DFT results

ωB97M-V/SMD//B3LYP-D4 predicts that the second transition state of attack by aqueous H3PO4 with H3O⁺ on the SiCN model cluster Si(CH3)(OH)2-NHSiH3 (Si–N cleavage pathway) (3 further explicit waters, etchant at 1 mol/L, its parts already together, associative path; at this point: Si-N breaks) has a Si-N Wiberg bond order (bond to the leaving group) of 0.13, a partial charge on the central Si from IAO population analysis of 1.80 e and an IAO partial charge of the leaving nitrogen atom of -1.00 e.

ωB97M-V/SMD//B3LYP-D4 predicts that the first transition state in the aqueous cleavage of the Si-N bond of Si(NHSiH3)(OH)2-NHSiH3 (a cluster model of silicon nitride) by H2F3⁻ (3 further explicit waters, etchant at 1 mol/L, associative path; at this point: Si-F forms and H transfer) has a Si-N Wiberg bond order (bond to the leaving group) of 0.50, a partial charge on the central Si from IAO population analysis of 1.83 e, an IAO partial charge of the leaving nitrogen atom of -0.96 e and a Wiberg bond index of the forming Si–F bond of 0.13.

ωB97M-V/SMD//B3LYP-D4 gives the first transition state for Si–N bond cleavage in Si(OH)3-N(CH3)SiH3 (SiCN cluster model) by HF in water (3 further explicit waters, etchant at 1 mol/L, associative path; at this point: Si-F forms) a Si-N Wiberg bond order (bond to the leaving group) of 0.50, a partial charge on the central Si from IAO population analysis of 1.87 e, an IAO partial charge of the leaving nitrogen atom of -0.79 e and a Wiberg bond index of the forming Si–F bond of 0.16.

ωB97M-V/SMD//B3LYP-D4 predicts that the third transition state in the aqueous cleavage of the Si-N bond of SiF3-NHSiH3 (a cluster model of silicon nitride) by HF2⁻ with NH4⁺ (3 further explicit waters, etchant at 1 mol/L, its parts already together, associative path; at this point: Si-O forms) has a Si-N Wiberg bond order (bond to the leaving group) of 0.49, a partial charge on the central Si from IAO population analysis of 2.05 e, an IAO partial charge of the leaving nitrogen atom of -0.96 e and a Wiberg bond index of the forming Si–O bond of 0.04.

ωB97M-V/SMD//B3LYP-D4 predicts that the fifth transition state in the aqueous cleavage of the Si-N bond of Si(NH2)2F-N(SiH3)2 (a cluster model of silicon nitride) by H2PO4⁻ (3 further explicit waters, etchant at 1 mol/L, associative path; at this point: Si-N breaks) has a Si-N Wiberg bond order (bond to the leaving group) of 0.05, a partial charge on the central Si from IAO population analysis of 1.87 e and an IAO partial charge of the leaving nitrogen atom of -1.19 e.

ωB97M-V/SMD//B3LYP-D4 predicts that the second intermediate in the aqueous cleavage of the Si-N bond of Si(NH2)(OH)2-NH2 (a cluster model of silicon nitride) by H2F3⁻ (3 further explicit waters, etchant at 1 mol/L, associative path; at this point: adduct) has a Si-N Wiberg bond order (bond to the leaving group) of 0.42, a partial charge on the central Si from IAO population analysis of 1.85 e, an IAO partial charge of the leaving nitrogen atom of -0.78 e and a Si-F WBO (newly formed bond) of 0.48.

ωB97M-V/SMD//B3LYP-D4 gives the second transition state for Si–N bond cleavage in SiF3-NHSi(CH3)3 (SiCN cluster model) by HF in aqueous solution (3 further explicit waters, etchant at 1 mol/L, associative path; at this point: H transfer) a Si-N Wiberg bond order (bond to the leaving group) of 0.67, a partial charge on the central Si from IAO population analysis of 2.02 e and an IAO partial charge of the leaving nitrogen atom of -1.09 e.

ωB97M-V/SMD//B3LYP-D4 predicts that SiF3–NHSi(NH2)3 in aqueous solution (before any attack on the bond shown by the dash) has a Si-N Wiberg bond order (bond to the leaving group) of 0.88, a partial charge on the central Si from IAO population analysis of 2.07 e, an IAO partial charge of the leaving nitrogen atom of -1.23 e, an E_HOMO of -9.478 eV and an orbital energy of the possibly diffuse LUMO of 0.656 eV.

ωB97M-V/SMD//B3LYP-D4 gives the first intermediate in the aqueous cleavage of the Si-N bond of SiF2-NH in the ring SiF2NH(SiH2NH) (a cluster model of silicon nitride) by water (3 further explicit waters, in pure water, associative path; at this point: adduct) a Si-N Wiberg bond order (bond to the leaving group) of 0.59, a partial charge on the central Si from IAO population analysis of 1.89 e, an IAO partial charge of the leaving nitrogen atom of -1.19 e and a Si-O WBO (newly formed bond) of 0.53.

ωB97M-V/SMD//B3LYP-D4 predicts that the fourth intermediate in the aqueous cleavage of the Si-N bond of Si(SiH3)2(NH2)-NHSiH3 (a cluster model of silicon-rich nitride) by OH⁻ (3 further explicit waters, etchant at 1 mol/L, associative path; at this point: adduct) has a Si-N Wiberg bond order (bond to the leaving group) of 0.41, a partial charge on the central Si from IAO population analysis of 1.15 e and an IAO partial charge of the leaving nitrogen atom of -0.95 e.

ωB97M-V/SMD//B3LYP-D4 predicts that the third intermediate in the aqueous cleavage of the Si-N bond of Si(NHSiH3)(OH)2-NHSiH3 (a cluster model of silicon nitride) by acid hydrolysis with H3O⁺ (3 further explicit waters, etchant at 1 mol/L, associative path; at this point: adduct) has a Si-N Wiberg bond order (bond to the leaving group) of 0.69 and an IAO partial charge of the leaving nitrogen atom of -1.15 e.

ωB97M-V/SMD//B3LYP-D4 gives the first intermediate in the aqueous cleavage of the Si-N bond of Si(NH2)F2-NHSiH3 (a cluster model of silicon nitride) by F⁻ with NH4⁺ (3 further explicit waters, etchant at 1 mol/L, its parts already together, associative path; at this point: adduct) a Si-N Wiberg bond order (bond to the leaving group) of 0.77, a partial charge on the central Si from IAO population analysis of 1.90 e and an IAO partial charge of the leaving nitrogen atom of -1.19 e.